With r2SCAN+rVV10, we obtain for Sn₂CuO₃ (P2₁/c, monoclinic) a ΔHf of -1.41 eV atom⁻¹.
With r2SCAN+rVV10, we obtain for SnGaAg₃O₅ (I4mm, tetragonal) a ΔHf of -0.92 eV atom⁻¹.
With DFT-r2SCAN, we obtain for CuSi3 (Cmmm) a ΔHf of 0.01 eV atom⁻¹.
With r2SCAN+U, we obtain for HfScMnCu₃O₆ (P6₃22, hexagonal) a ΔHf of -2.32 eV atom⁻¹.
Calculations on multilayer Ti₂CO₂ MXene with r2SCAN+rVV10 yield a ΔHf of -2.29 eV atom⁻¹.
With DFT-r2SCAN, we obtain for Mg₂BaTe₃ (P4̄m2, tetragonal) a ΔHf of -1.34 eV atom⁻¹.
With r2SCAN+rVV10, we obtain for CoZnAg₂S₃ (C2, monoclinic) a ΔHf of -0.35 eV atom⁻¹.
With r2SCAN+rVV10, we obtain for SnMoO3 (P21/c) a ΔHf of -1.83 eV atom⁻¹.
With rev-vdW-DF2, we obtain for ordered GeSe₀.₅S₀.₅ (P3m1, trigonal) a ΔHf of -0.22 eV atom⁻¹.
With DFT-r2SCAN, we obtain for NbAuSn2 (P6/mmm) a ΔHf of 0.04 eV atom⁻¹.
Calculations on La3TiO6 (P-1) with r2SCAN+U yield a ΔHf of -3.60 eV atom⁻¹.
With r2SCAN+U, we obtain for IrTiF₅ (R3̄, rhombohedral) (spin-restricted) a ΔHf of -2.71 eV atom⁻¹.